Calculated properties

| Compound | Symmetry | Method | Remark | Result |
|---|---|---|---|---|
| BaCaTe₂ | P4/mmm, no. 123 | PBEsol | without LO-TO splitting | ω_max(Γ) 136 cm⁻¹ |
| MgBeGe₂P₄ | I-4, no. 82 | PBEsol | - | V/N 19.5 A^3/atom |
| HfPdIn | P6₃/mmc, no. 194 | r2SCAN | - | ρ(300 K) 25.4 μΩ-cm |
| Mg₂LaTaO₆ | R-3, no. 148 | r2SCAN | - | lowest zone-center optical phonon frequency (negative if imaginary) 69.02 cm⁻¹ |
| HfZr3C4 | Cmmm | r2SCAN+D3(BJ) | - | N(E) within ~0.2 eV of EF 0.127 states/eV per atom |
| LaTiBiO₆ | P312, no. 149 | HSE06 | without LO-TO splitting | ω_max(Γ) 658 cm⁻¹ |
| BaSb₂O₆ | Pbam, no. 55 | N12 | - | lowest zone-center optical phonon frequency (negative if imaginary) 66.66 cm⁻¹ |
| Y₂LaCu | P4mm, no. 99 | PBEsol | - | compression modulus 46 GPa |
| Cs₄BeSb₂ | R-3m, no. 166 | PBEsol | - | compression modulus 12 GPa |
| HfZr₃Pt₂ | P4mm, no. 99 | r2SCAN+SOC | - | V/N 19.7 A^3/atom |
| AgCoP | F-43m, no. 216 | HSE06 | - | calculated energy band gap 0.00 eV |
| AgCu₂Al | P-6m2, no. 187 | optB88-vdW | doubtful: it includes the strain energy of another functional's geometry | heat of formation 0.00 eV per atom |